DFT results

Crystal, System, Functional, Remark, Position of the +1/0 charge transition level relative to the valence-band maximum of 4H-SiC [eV]
polar-face SiO2/4H-SiC structure with one Si atom near the interface replaced by As, "2.5 Å into the amorphous SiO2 from interface 2, the C face, (000-1), of 4H-SiC against SiO2, at a site bonded to 1 C + 3 O", r2SCAN, one site in one model; its depth differs with its charge; the same calculation in HSE06 missed its lab check, 1.09